Calculated properties

Cu1 Mg1 Pd2, (110) surface slab, about 11 Å thick, with Au for the outermost Cu by PBEsol => mean distance to the nearest neighbour 2.594 Å, height between the outermost atoms 9.106 Å, distance from a replaced site to the nearest atom of the rest of the film 2.684 Å
C54 RuAl2, (010)-oriented surface, 8.0 Å film by r²SCAN => mean distance to the nearest neighbour 2.528 Å, distance between the film's outermost nuclei 7.027 Å, shortest distance between two atoms 2.495 Å
SrAu2Ga2Sn (space group P-3m1), (11-20) surface, 4.5 Å film by r²SCAN => mean distance to the nearest neighbour 2.741 Å, distance between the film's outermost nuclei 3.408 Å, shortest distance between two atoms 2.552 Å
Br2 Sr2 Te1 (space group P-3m1, no. 164), (11-20)-oriented surface, 4.7 Å film by HSE06 => mean distance to the nearest neighbour 2.983 Å, distance between the film's outermost nuclei 2.917 Å, shortest distance between two atoms 2.926 Å
Ca1 Ga2 Ni2 (space group P4/nmm, no. 129), (100)-oriented surface, 4.1 Å film by r²SCAN => mean distance to the nearest neighbour 2.441 Å, distance between the film's outermost nuclei 2.948 Å, shortest distance between two atoms 2.356 Å
Br5 In1 Tl4 (space group I4/m, no. 87), (110)-oriented surface, 7.3 Å film by HSE06 => mean distance to the nearest neighbour 3.130 Å, distance between the film's outermost nuclei 5.662 Å, shortest distance between two atoms 3.103 Å
Ti2SnO6 (space group P-31m), (10-10) surface, 13.0 Å film by HSE06 => mean distance to the nearest neighbour 1.901 Å, distance between the film's outermost nuclei 11.76 Å, shortest distance between two atoms 1.816 Å
Mn1 N3 Sr1 Zr1, (110) surface slab, about 9 Å thick (on the ordered crystal's own axes), with Pb for the outermost Sr by PBEsol (remark: doubtful) => mean distance to the nearest neighbour 2.002 Å, height between the outermost atoms 9.328 Å, distance from a replaced site to the nearest atom of the rest of the film 2.253 Å
Au4 Cu1 (space group I4/m, no. 87), (100)-oriented surface, 12.8 Å film by PBEsol => mean distance to the nearest neighbour 2.722 Å, distance between the film's outermost nuclei 11.99 Å, shortest distance between two atoms 2.650 Å
LaInO (space group P4/nmm), (100) surface, 10.1 Å film by r²SCAN => mean distance to the nearest neighbour 2.517 Å, distance between the film's outermost nuclei 8.273 Å, shortest distance between two atoms 2.245 Å
stishovite (SiO2), (101)-oriented surface, 9.0 Å film by HSE06 => mean distance to the nearest neighbour 1.673 Å, distance between the film's outermost nuclei 8.394 Å, shortest distance between two atoms 1.616 Å
Bi2 Mg1 Sr2 (space group Cmc21, no. 36), (110)-oriented surface, 9.4 Å film by HSE06 => mean distance to the nearest neighbour 3.037 Å, distance between the film's outermost nuclei 8.742 Å, shortest distance between two atoms 2.832 Å
ordered Mg0.5Cd0.25Zn0.25S (space group Cm, no. 8), (010)-oriented surface, 8.0 Å film by r²SCAN => mean distance to the nearest neighbour 2.356 Å, distance between the film's outermost nuclei 6.478 Å, shortest distance between two atoms 2.246 Å
ordered Mg0.2Zn0.8O (space group Immm, no. 71), (010)-oriented surface, 6.4 Å film by HSE06 => mean distance to the nearest neighbour 2.111 Å, distance between the film's outermost nuclei 4.298 Å, shortest distance between two atoms 2.055 Å
ordered In0.6Al0.4P0.8As0.2 (space group C2, no. 5), (100)-oriented surface, 4.5 Å film by r²SCAN => mean distance to the nearest neighbour 2.373 Å, distance between the film's outermost nuclei 4.035 Å, shortest distance between two atoms 2.328 Å
ordered Hf0.5ZrTi0.5N (space group Amm2, no. 38), (010)-oriented surface, 15.2 Å film by PBEsol => mean distance to the nearest neighbour 2.158 Å, distance between the film's outermost nuclei 14.23 Å, shortest distance between two atoms 2.089 Å
Dy1 Ge1 Ti1, (001) surface slab, about 8 Å thick, with Er for the outermost Dy by PBEsol => mean distance to the nearest neighbour 2.786 Å, height between the outermost atoms 5.138 Å, distance from a replaced site to the nearest atom of the rest of the film 2.934 Å
Ge1 Si1 Sr1 Zn2 (space group I4mm, no. 107), (100)-oriented surface, 4.3 Å film by r²SCAN => mean distance to the nearest neighbour 2.616 Å, distance between the film's outermost nuclei 2.206 Å, shortest distance between two atoms 2.449 Å
ScBiS3 (space group P21/m), (100) surface, 18.3 Å film by HSE06 => mean distance to the nearest neighbour 2.553 Å, distance between the film's outermost nuclei 18.12 Å, shortest distance between two atoms 2.378 Å
As1 Rh1 Ti1, (110) surface slab, about 8 Å thick (on the ordered crystal's own axes), with P for the outermost As by PBEsol => mean distance to the nearest neighbour 2.421 Å, height between the outermost atoms 6.023 Å, distance from a replaced site to the nearest atom of the rest of the film 2.464 Å
double perovskite Ca2MgWO6, (010)-oriented surface, 11.1 Å film by HSE06 => mean distance to the nearest neighbour 1.958 Å, distance between the film's outermost nuclei 10.44 Å, shortest distance between two atoms 1.787 Å
Li1 Rb1 Se1 (space group P4/nmm, no. 129), (100)-oriented surface, 6.8 Å film by PBEsol => mean distance to the nearest neighbour 2.804 Å, distance between the film's outermost nuclei 4.795 Å, shortest distance between two atoms 2.481 Å
Al2 Cu1 Ni2 Ti1 (space group Amm2, no. 38), (010)-oriented surface, 8.5 Å film by r²SCAN => mean distance to the nearest neighbour 2.480 Å, distance between the film's outermost nuclei 6.761 Å, shortest distance between two atoms 2.417 Å
Au1 Ca1 La1 Pd1 (space group F-43m, no. 216), (110)-oriented surface, 7.6 Å film by r²SCAN => mean distance to the nearest neighbour 3.028 Å, distance between the film's outermost nuclei 5.264 Å, shortest distance between two atoms 2.898 Å
Ga1 Sb2 Ti5 (space group I4/mcm, no. 140), (101)-oriented surface, 11.5 Å film by r²SCAN => mean distance to the nearest neighbour 2.694 Å, distance between the film's outermost nuclei 10.34 Å, shortest distance between two atoms 2.608 Å
Cs1 Na1 Te1 (space group P4/nmm, no. 129), (100)-oriented surface, 5.2 Å film by HSE06 => mean distance to the nearest neighbour 3.215 Å, distance between the film's outermost nuclei 3.520 Å, shortest distance between two atoms 3.017 Å
Pt1 S1 Se3 Zr1 (space group Pm, no. 6), two-dimensional (2D) nanosheet, 3 layers by HSE06+D3 => mean distance to the nearest neighbour 2.486 Å, height between the outermost atoms 15.41 Å, mean spacing of the layers 6.090 Å
ZrTiMn4 (space group P-3m1), (10-10) surface, 12.4 Å film by PBEsol (remark: doubtful: the cells may be in different spin or electronic states, so their differences needn't come from the stated change) => mean distance to the nearest neighbour 2.417 Å, shortest distance between two atoms 2.133 Å
Al2 N1 P1 (space group R3m, no. 160), (11-20)-oriented surface, 8.7 Å film by r²SCAN => mean distance to the nearest neighbour 1.976 Å, distance between the film's outermost nuclei 7.946 Å, shortest distance between two atoms 1.805 Å
Ge1 Ta1 V1 (space group Pnma, no. 62), (010)-oriented surface, 5.1 Å film by r²SCAN => mean distance to the nearest neighbour 2.528 Å, distance between the film's outermost nuclei 3.817 Å, shortest distance between two atoms 2.457 Å
Ba2 Ca1 O6 Ta1 (space group C2/m, no. 12), (010)-oriented surface, 11.9 Å film by PBEsol => mean distance to the nearest neighbour 2.138 Å, distance between the film's outermost nuclei 11.15 Å, shortest distance between two atoms 1.882 Å
Ag1 Ge1 Ni1 Sr1 (space group P4/nmm, no. 129), (100)-oriented surface, 4.0 Å film by PBEsol => mean distance to the nearest neighbour 2.532 Å, distance between the film's outermost nuclei 3.017 Å, shortest distance between two atoms 2.242 Å